{"compound": "As4Cd2SiSn", "space_group": "I-4", "method": "r2SCAN meta-GGA", "ρ [g/cm³]": 5.334, "⟨dNN⟩ [Å]": 2.472, "a-axis lattice constant [Å]": 6.027, "lattice constant c [Å]": 11.51, "avg. distance from Si to its 4 NNs [Å]": 2.367, "avg. distance from Sn to its 4 NNs [Å]": 2.622}
{"compound": "AgGeInS2Te2", "space_group": "C2", "method": "DFT (PBEsol)", "ρ [g/cm³]": 5.213, "⟨dNN⟩ [Å]": 2.423, "a-axis lattice constant [Å]": 8.237, "b lattice parameter [Å]": 10.78, "lattice constant c [Å]": 5.921, "lattice angle β of the conventional cell [deg]": 131.9}